Simulation summary

Crystal  Space group  Theory  Calculated band gap [eV]
orthorhombic Ga3Zn2Mg8  Cmmm, #65  r²SCAN  0.00
ScRh3Zn2  P-3m1  r²SCAN  0.00
tetragonal ZnBaF4  I4/mcm, #140  HSE06  6.78
monoclinic SnAuF  C2, #5  HSE06  0.00